First-principles data

Calculations on Ga2Pt2CaSr (space group P-3m1) (same cell size and shape as SrYPt2Ga2) with r2SCAN yield a ρ0λ along c of 42.66 10⁻¹⁶ Ω m².
Calculations on HfTiSe4 (space group C2/m) with HISS yield a computed Eg of 0.8 eV.
Calculations on Ca4TeSIBr (space group P2/m) with r2SCAN yield an average distance from I to its 6 nearest neighbors of 3.150 Å and an average distance from Br to its 6 nearest neighbors of 3.341 Å.
With BEEF-vdW, we obtain for In2RhPd (space group Fm-3m) an elastic constant C44 of 58.40 GPa and a Hill-averaged Poisson ratio of 0.394.
With HSE06, we obtain for MgHg6Te7 (space group R3m) a computed Eg of 0.2 eV.
Calculations on SnAu2Mg (space group Fm-3m) with vdW-DF-cx yield a computed Eg of 0.0 eV.
Calculations on Ta2Ge (space group I4/mmm) with r²SCAN+SOC yield a mean density of states in a window of roughly ±0.2 eV centred on EF of 0.400 states/eV per atom and a ⟨vF⟩ of 5.624 10⁵ m/s.
Calculations on Mg4SSe3 (space group Cm) with evGW0@r²SCAN yield a computed min. direct gap of 4.702 eV.
With N12, we obtain for GaCd2NaSe2S2 (space group Fmm2) (remark: doubtful: it includes the strain energy of another functional's geometry) an alloy formation enthalpy from the I-42m parent compounds NaCd2GaS4 and NaCd2GaSe4 of 5.408 meV/atom.
With PBEsol, we obtain for Al3NiRu2 (space group P-3m1) (P = 7.5 GPa) a computed Eg of 0.0 eV.
Calculations on Zn2MgSe3 (space group I-4m2) (-3% isotropic strain within the (001) plane) with WC yield a mean atomic volume of 23 Å³/atom.
With BLYP, we obtain for SnPd3 (space group Pmmn) a mean density of states in a window of roughly ±0.2 eV centred on EF of 0.377 states/eV per atom.